DFT results

Formula	Symmetry	System	Functional	Remark	Result
gaseous CaCl2	-	-	PBE0-D3(BJ)	-	R(Ca-Cl), central atom-ligand 2.451 Å; IAO net atomic charge on the central calcium atom 1.82 e; QTAIM atomic charge q(Ca) at the central atom 1.63 e
the aqueous conversion of [HfCl2(OH)3(H2O)]⁻ (octahedral, singlet) to [HfCl2(OH)3]⁻ (trigonal bipyramidal, singlet)	-	balanced by liquid water	LC-ωPBE-D3(BJ)/SMD//B3LYP-D4 with no outer waters	not checked against measurements	standard Gibbs energy change at 25 °C 18.3 kJ mol⁻¹
rutile SnO$_{2}$	-	Au$_{i}$ center	DD-RSH-CAM	a lower state may be missing; a further charge may be stable; this method missed its lab check	lowest charge state that is stable 0.00 e
bare TiN(100)	-	reaction Mo(NMe2)4 → C8H23MoN4* + H* (by C-H scission, on the surface's metal atoms; Mo(NMe2)4 = tetrakis(dimethylamido)molybdenum) at a full inhibitor layer of acetylacetone (enol) (bound by Hacac → C5H7O2* + ½ H2; 3.4 per nm²), 1.78 nm² cell	rev-vdW-DF2//r²SCAN+rVV10	not checked against measurements; from a constrained structure, not a true saddle; its electronic state is in doubt	transition-state energy relative to the separated reactants 3.15 eV; transition-state energy relative to the adsorbed state 3.64 eV; change in transition-state energy due to the inhibitor (inhibited − uninhibited, most favorable site on each) 5.59 eV
one Zr atom on free-standing monolayer 1H-TaS2 with one S vacancy in the upper face	-	at the transition state for passing through	rev-vdW-DF2	-	deformation energy, E$_{def}$, of the 2D sheet 4.19 eV
monoclinic HfO$_{2}$	-	H$_{i}$ center, charge -1, C1 symmetry, local vibrational mode: the 2nd highest of 3	HSE06 at r²SCAN's lattice	-	harmonic vibrational wavenumber 1405 cm⁻¹
InAl$_{7}$N$_{8}$	Cm	Ti$_{Al}$ center, chemically ordered alloy, 4b site, 4 N neighbors, mean bond length 1.90 Å	r²SCAN with HSE06 band edges	such peaks were too low in GaN; this method missed its lab check on levels	PL peak position for radiative hole capture by the 0 charge state 2.82 eV
the reaction CH3CHCH* → CH3CCH* + H* on Hf/N-terminated HfN(100)	-	-	rev-vdW-DF2	not checked against measurements; the program warned about an electronic state	reaction energy for separately adsorbed reactants and products 0.38 eV
N_O in amorphous In-Ga oxide (In:Ga = 3:1)	-	mean of 3 sites, coordination of the replaced O: 1 In + 2 Ga	HSE	a learned potential made the glass; not checked against measurements, and a related check on crystals missed; the RPA puts such levels lower in energy	(-/+) CTL below the CBM 0.37 eV
single Mo adatom on monolayer MoS2 under 1.5% of biaxial tension	-	-	transition-state theory on rev-vdW-DF2 with r²SCAN+rVV10's prefactor	the same calculation in r2SCAN+rVV10 missed its lab check on barriers; the adatom is metastable, as it's lower once it enters or rearranges the surface; assumes that the spin changes freely along the path	k$_{hop}$ per path along the easiest direction (T = 25 °C) 35 s⁻¹; k$_{hop}$ per path along the easiest direction (T = 100 °C) 7700 s⁻¹; k$_{hop}$ per path along the easiest direction (T = 250 °C) 3.6e+06 s⁻¹; k$_{hop}$ per path along the easiest direction (T = 400 °C) 1.1e+08 s⁻¹
the gas-phase dissociative ionization e⁻ + AlCl(OtBu) → Al(OtBu) + Cl⁺ + 2 e⁻	-	-	r²SCAN-D4//ωB97X-D3(BJ)	not checked against measurements	thermochemical reaction threshold ΔE(0 K) 16.32 eV
an isolated pair of neutral As and Tc atoms	-	lowest electronic state found, the interaction energy over the bare nuclei's repulsion	scalar-relativistic r²SCAN	not checked against measurements; r2SCAN's free Tc atom has a configuration that isn't the lowest in CCSD(T)	screening function of the repulsive pair potential at 1 Å 0.00787; screening function of the repulsive pair potential at 1.1 Å 0.00552; screening function of the repulsive pair potential at 1.2 Å 0.00381; screening function of the repulsive pair potential at 1.3 Å 0.00259; screening function of the repulsive pair potential at 1.4 Å 0.00168; screening function of the repulsive pair potential at 1.5 Å 0.00103